According to LDA, a nanosheet of BiLiBr₄ (strained +1% along both in-plane axes) has an ionization potential (IP) of 7.44 eV.